{"formula": "intermetallic Zr₆RuRh", "sg": "I4/mmm", "xc": "r2SCAN+SOC", "formation energy [eV atom⁻¹]": -0.37}
{"formula": "Sn3Se4", "sg": "Pbam", "xc": "DFT-PBEsol", "formation energy [eV atom⁻¹]": -0.39}
{"formula": "tantalum silver aluminum germanide (TaAg₂Al₂Ge)", "sg": "I4/mmm", "xc": "MS0", "remark": "doubtful: it includes the strain energy of another functional's geometry", "formation energy [eV atom⁻¹]": -0.05}
{"formula": "Zn₃Al₃Si₂TaO₁₄", "sg": "P321", "xc": "DFT-r2SCAN", "formation energy [eV atom⁻¹]": -2.68}
{"formula": "sodium yttrium chloride (Na₃YCl₆)", "sg": "R3̄", "xc": "PET-OMAD-S+D3(BJ) (machine-learned potential)", "formation energy [eV atom⁻¹]": -2.12}
{"formula": "intermetallic Nb₃Co₈Zn", "sg": "P3m1", "xc": "DFT-PBEsol", "formation energy [eV atom⁻¹]": -0.18}
{"formula": "intermetallic SrAg₂Pd", "sg": "Cmcm", "xc": "MACE-MPA-0 (machine-learned potential)", "formation energy [eV atom⁻¹]": -0.34}
{"formula": "ZnGeIn₂O₅", "sg": "P3m1", "xc": "rev-vdW-DF2", "formation energy [eV atom⁻¹]": -1.34}
{"formula": "barium lanthanum selenide (BaLa₅Se₈)", "sg": "I4̄", "xc": "DFT-HSE06", "formation energy [eV atom⁻¹]": -2.26}
{"formula": "cobalt copper oxide (CoCuO₄)", "sg": "Cmmm", "xc": "revTPSS", "remark": "doubtful: it includes the strain energy of another functional's geometry", "formation energy [eV atom⁻¹]": -0.44}
{"formula": "La₆P₃As₂Bi", "sg": "C2/m", "xc": "BEEF-vdW", "remark": "doubtful: it includes the strain energy of another functional's geometry", "formation energy [eV atom⁻¹]": -1.47}
{"formula": "C₈H₇SbO₂", "sg": "P2₁", "xc": "r2SCAN+D3(BJ)", "formation energy [eV atom⁻¹]": -0.09}